Formula	Symmetry	Case	Method	Remark	d$_{min}$(B–O), q = +5 [Å]	Magnitude of the B displacement from its lattice site for defect charge +5 [Å]	d$_{min}$(B–Zr), q = -3 [Å]	Magnitude of the B displacement from its lattice site for defect charge -3 [Å]	d$_{min}$(B–Zr), q = -5 [Å]	Magnitude of the B displacement from its lattice site for defect charge -5 [Å]
PbZrO$_3$	Pbam, orthorhombic	B at the O position ($\mathrm{B_{O}}$), 4f site with 2 Zr neighbours at a mean 2.05 Å	HSE	this charge state isn't settled	1.37	2.39	2.32	0.12	2.35	0.10